BEEF-vdW gives Nb4InB2P (P-6m2) a calculated band gap of 0.00 eV.
HSE06 gives Ag4Zn2Si2Se5S3 (P1) a calculated band gap of 2.34 eV.